Computed values

Formula; Symmetry; System; Theory; Thermoelectric power factor (PF) anisotropy ratio, best/worst axis, with electron doping optimised for the best axis (AMSET, T = 300 K); Maximum figure of merit zT under electron doping at 300 K using an assumed lattice thermal conductivity; Deformation potential constant E_1 for electrons [eV]; Clamped-ion permittivity ε_∞ used for AMSET transport calculations; Static permittivity entered in the AMSET transport calculation
Sr₂Sn; Pnma; temperature: 300, carriers: electrons, doping: 19; DFT (r2SCAN); 3.9; 0.29; 2.3; 13.4; 23.7